Computed values

- LiCo6Ge6 in P6/mmm, r2SCAN structure: LAK ρλ along the a axis at constant λ 47.1 ×10⁻¹⁶ Ω m², resistivity–mean free path product for transport along c, constant-λ approximation 6.53 ×10⁻¹⁶ Ω m², resistivity scaling figure of merit ρλ (constant-λ approximation, from orientation-averaged σ) 15.3 ×10⁻¹⁶ Ω m²
- Ir, crystal structure from r2SCAN: LAK ρλ at constant λ 3.79 ×10⁻¹⁶ Ω m²
- NiAs-type LaI, crystal structure from r2SCAN: r²SCAN + SOC (remark: the structure isn't fully relaxed; without dispersion, so weakly bound layers or chains may lie too far apart) ρλ along the a axis at constant λ 26.5 ×10⁻¹⁶ Ω m², resistivity–mean free path product for transport along c, constant-λ approximation 104 ×10⁻¹⁶ Ω m², resistivity scaling figure of merit ρλ (constant-λ approximation, from orientation-averaged σ) 35.3 ×10⁻¹⁶ Ω m²
- Zr5Sb3As in P63/mcm, r2SCAN structure: LAK ρλ along the a axis at constant λ 21.5 ×10⁻¹⁶ Ω m², resistivity–mean free path product for transport along c, constant-λ approximation 13.6 ×10⁻¹⁶ Ω m², resistivity scaling figure of merit ρλ (constant-λ approximation, from orientation-averaged σ) 18.0 ×10⁻¹⁶ Ω m²
- A15 Mo3Ir: HSE06 (remark: not checked against measurements; the lattice has imaginary phonons at 295 K in one or more functionals) ρλ at constant λ 10.5 ×10⁻¹⁶ Ω m²
- La2Ir7 in R-3m, crystal structure from r2SCAN: r²SCAN + SOC ρλ along the a axis at constant λ 18.4 ×10⁻¹⁶ Ω m², resistivity–mean free path product for transport along c, constant-λ approximation 30.8 ×10⁻¹⁶ Ω m², resistivity scaling figure of merit ρλ (constant-λ approximation, from orientation-averaged σ) 21.3 ×10⁻¹⁶ Ω m²
- LuCu2 in Imma, r2SCAN-relaxed structure, a < b < c: HSE06 ρλ along the a axis at constant λ 8.01 ×10⁻¹⁶ Ω m², ρ₀λ product along b (constant mean free path approximation) 14.2 ×10⁻¹⁶ Ω m², resistivity–mean free path product for transport along c, constant-λ approximation 14.8 ×10⁻¹⁶ Ω m², resistivity scaling figure of merit ρλ (constant-λ approximation, from orientation-averaged σ) 11.4 ×10⁻¹⁶ Ω m²
- YCoSi2 in Cmcm, r2SCAN structure, axes c < a < b: HSE06 ρλ along the a axis at constant λ 11.2 ×10⁻¹⁶ Ω m², ρ₀λ product along b (constant mean free path approximation) 34.6 ×10⁻¹⁶ Ω m², resistivity–mean free path product for transport along c, constant-λ approximation 8.75 ×10⁻¹⁶ Ω m², resistivity scaling figure of merit ρλ (constant-λ approximation, from orientation-averaged σ) 12.9 ×10⁻¹⁶ Ω m²